First-principles data

We ran PET-OMat-S (machine-learned potential) on Al3B3As4Sb2 (space group No. 156) and found that its V/N is 20.4 A^3/atom.
When BaNiRuGe2 (space group F222) is calculated with LDA, the computed energy band gap is 0.00 eV.
We ran HSE06+BSE on ordered LiCl0.5Br0.5 (space group No. 115) (at 0.5 gigapascals) and found that its Eb (lowest direct exciton) is 0.820 eV, its energy of the lowest optically active exciton is 5.551 eV and its n at 589 nm including e–h interaction is 1.825.
When Cd4HgSe5 (space group R3m) (at 4 GPa) is calculated with LDA, the V/N is 26.0 A^3/atom.
When ScGeTe3 (space group No. 162) is calculated with PET-OMat-S+D3(BJ) (machine-learned potential), the heat of formation is -0.65 eV per atom.
We ran PBEsol on LaNi3Zn2 (space group Cmmm) and found that its V/N is 14.9 A^3/atom.
When LiAgB2S4 (space group I-4) is calculated with PBEsol, the static εr is 8.9.
We ran HSE06 on Au2CuSbSe4 (space group No. 121) (at 1 gigapascals) and found that its V/N is 25.2 A^3/atom.
When NaMoTl2F6 (space group No. 225) (-1% (111) biaxial strain) is calculated with GW (G0W0 from r2SCAN), the computed energy band gap is 3.49 eV.
We ran HSE06 on Mg2PbSe4 (space group No. 121) and found that its computed minimum direct energy gap is 1.802 eV, its harmonic average of the effective mass of holes over crystal directions is 0.513 mₑ, its polycrystalline shear modulus in the Voigt-Reuss-Hill approximation is 11.79 GPa, its E_VRH is 30.22 GPa, its elastic modulus C11 is 30.24 GPa and its elastic modulus C12 is 14.98 GPa.
When ZrSi2O6 (space group No. 162) is calculated with evGW0@PBEsol, the computed energy band gap is 6.39 eV.
We ran r2SCAN on CsKSe (space group No. 166) (remark: without LO-TO splitting) and found that its highest phonon wavenumber at q = 0 (without LO–TO splitting) is 130 1/cm.
We ran HISS on YScPdCu (space group No. 216) and found that its V/N is 19.6 A^3/atom.
We ran r2SCAN on Li2Nb2Se3S (space group P3m1) (+3% uniaxial strain along [11-20], other dimensions held) and found that its total energy per atom referenced to zero strain is 7.915 meV/atom and its longitudinal stress in uniaxial tension (+) or compression (−) is 4.630 GPa.
We ran r2SCAN on Na3LiH4Te4 (space group No. 1) (remark: doubtful) and found that its computed minimum direct energy gap is 2.951 eV.
We ran HSE06 on K3NaSiCN4 (space group No. 8) (remark: doubtful) and found that its harmonic average of the effective mass of holes over crystal directions is 3.712 mₑ.
We ran r2SCAN on ZrVRu2 (space group No. 123) (using the ZrTaRu2 cell parameters) (remark: doubtful) and found that its net magnetization is 0.24 μB/atom.
We ran SevenNet-l3i5 (machine-learned potential) on ZrRuAg2 (space group No. 139) and found that its K0 is 132 GPa.
We ran SevenNet-0 (machine-learned potential) on Ag3SeF (space group R3) (remark: without LO-TO splitting) and found that its highest phonon wavenumber at q = 0 (without LO–TO splitting) is 199 1/cm.
When ZnCo3Al2 (space group P4/mmm) is calculated with SCAN+rVV10 (remark: doubtful: it includes the strain energy of another functional's geometry), the heat of formation is -0.44 eV per atom.
When D022 TiAl3 (space group I4/mmm) is calculated with r2SCAN, the ρ is 3.417 g cm⁻³, the mean nearest-neighbor separation is 2.706 angstrom, the a is 3.826 angstrom, the cell parameter along the c axis is 8.552 angstrom and the ⟨d⟩ from the Ti site to its 12 NNs is 2.814 angstrom. As measured, it has a density of 3.3 g/cm³ and a = 3.848 Å (tetragonal).
We ran r2SCAN on Fr2CsH3 (space group No. 139) (using the Fr2RbH3 cell parameters) and found that its minimum optical phonon frequency ω_min at the Γ point (imaginary modes negative) is 21.07 1/cm, its average high-frequency dielectric constant is 3.173, its static refractive index n(0) averaged over directions is 1.781 and its birefringence Δn (ne − no) is -0.001.
We ran HSE06 on NiAs-type ScTe (remark: doubtful) and found that its ⟨vF⟩ is 4.533 10⁵ m/s.
When Cu4Zr2Se3S3 (space group No. 8) (-1.5% (001) biaxial strain) is calculated with HSE06, the computed energy band gap is 1.13 eV.
When CaRhO6Cl (space group No. 149) is calculated with r2SCAN (remark: doubtful: two programs disagree under PBEsol), the average high-frequency dielectric constant is 6.838 and the static refractive index n(0) averaged over directions is 2.615.
When HfZrMoRh (space group No. 99) is calculated with vdW-DF3-opt1, the heat of formation is -0.51 eV per atom.
When RbGeP (space group R3m) is calculated with LDA, the minimum optical phonon frequency ω_min at the Γ point (imaginary modes negative) is 79.11 1/cm.
We ran PBEsol on NaIrF6 (space group No. 148) (under uniaxial strain of +3% in the [1-100] direction) (remark: doubtful: two programs disagree under PBEsol) and found that its V/N is 16.7 A^3/atom.
When Cu2CdSiSe2Te2 (space group No. 5) is calculated with HSE06, the computed energy band gap is 1.36 eV.
When HfSeH2 (space group No. 160) is calculated with HSE12s, the electron effective mass is 0.30 mₑ.
When RbVTe3 (space group No. 20) is calculated with MACE-MPA-0 (machine-learned potential) (remark: doubtful: it relaxed to a cell whose proportions differ from the given one's by over 8%; without LO-TO splitting), the highest phonon wavenumber at q = 0 (without LO–TO splitting) is 241 1/cm.
We ran PET-OMAD-S (machine-learned potential) on Au3Zn (space group P4/mmm) and found that its minimum optical phonon frequency ω_min at the Γ point (imaginary modes negative) is 62.03 1/cm.